DFT results

[DD-PBE0 on HSE06 geometries] bixbyite In2O3 in No. 206, vacancy–titanium complex (VIn–TiIn), charge -1, spin 1/2, on the In site with 6 O at a mean 2.18 Å and the In site with 6 O at a mean 2.19 Å, about C1 symmetry, nucleus: In with 6 O at 2.11 to 2.23 Å, 2.23 Å from the atom with the most spin (remark: this charge is never the stable one): ¹¹⁵In nuclear quadrupole coupling constant = 158 MHz, spin-up minus spin-down electron count in the atom's Voronoi cell = -0.006 electrons
[r²SCAN on HSE06 geometries] InGaZnO4 in P2/m, N on O's site, Ga and Zn ordered in rows, charge 0, spin 1/2, on the O site with 2 Ga and 2 Zn at a mean 2.03 Å, about Cs symmetry, nucleus: In with 6 O at 2.14 to 2.22 Å, 3.22 Å from the atom with the most spin: ¹¹⁵In nuclear quadrupole coupling constant = 145 MHz, spin-up minus spin-down electron count in the atom's Voronoi cell = -0.002 electrons